{"formula": "Si(111), with one Cl on each top Si atom, after adsorbing 3.5 Cl per nm²", "case": "removal of one surface atom as SiCl2(g), 1.15 nm² cell", "xc": "RPBE//r²SCAN+rVV10", "remark": "not checked against measurements; a rebuilt layer, which a real surface needn't reach; an upper bound", "removal energy (at the easiest site found, with any ligands taken from the surface) [eV]": 0.99}